Al3Ir4Li (I4/mmm, #139), (100) face by r2SCAN meta-GGA => surface energy 2.47 J/m2
Ca2ZnP2 (Cmc21), (021) surface by r2SCAN meta-GGA (remark: may be polar) => surface energy 0.93 J/m2
RbSbF5 (P1, #1), (11-1) face by r²SCAN+rVV10 => surface energy 0.28 J/m2
Cd3Zr3O (Fd-3m, #227), (331) face by r2SCAN meta-GGA => surface energy 1.38 J/m2
AlHf4P (I422, #97), (312) face by r²SCAN+rVV10 => surface energy 2.41 J/m2
eta6-Sn4Cu5, (11-1) face by r2SCAN meta-GGA => surface energy 0.87 J/m2
CdK6Te4 (P63mc, #186), (10-10) face by r²SCAN+rVV10 => surface energy 0.27 J/m2
SnAu2Sc2 (P4/mbm, #127), (101) face by r2SCAN meta-GGA => surface energy 1.26 J/m2
AgCuHgGeS4 (I-4), (101) surface by r²SCAN+rVV10 => surface energy 0.53 J/m2
ScAl31Sb16P16 (C2), (210) surface by r2SCAN meta-GGA => surface energy 0.79 J/m2
Al2Mo3C (P4132, #213), (321) face by r2SCAN meta-GGA => surface energy 2.35 J/m2
Sn2GaFe3 (P6/mmm, #191), (20-21) face by r2SCAN meta-GGA => surface energy 1.27 J/m2
YNi4Pt (Cmmm), (131) surface by r2SCAN meta-GGA => surface energy 2.00 J/m2
NiSc (Pm-3m, #221), (110) face, NM calculation by r²SCAN+rVV10 => surface energy 1.65 J/m2
ordered Bi2Te0.5S2.5 (Cm, #8), (010) face by r²SCAN+rVV10 => surface energy 0.54 J/m2
Pd4Fe3 (C2/m, #12), (111) face by r2SCAN meta-GGA => surface energy 1.79 J/m2